| formula | system | theory | remark | log10 of the rate constant of the reaction from the adsorbed state in s⁻¹ (250 °C) |
|---|---|---|---|---|
| amorphous HfO₂ with 6.7 OH/nm² | reaction O-H* + Hf(MeCp)2Me(OMe) → O-Hf(MeCp)2(OMe)* + CH4 (Hf(MeCp)2Me(OMe) = methoxo(methyl)bis(methylcyclopentadienyl)hafnium) at a full inhibitor layer of ethanol (bound by EtOH + OH* → C2H5O* + H2O; 5.9 per nm²), surface cell area 1.19 nm², p = 10 Pa | transition-state theory on rev-vdW-DF2//r2SCAN+rVV10 | not checked against measurements; a higher saddle may lie on the way; a surface atom is drawn up, over an unknown barrier; an unconfirmed saddle; one patch of a glass that a learned potential made; with estimated vibrations | -20.5 |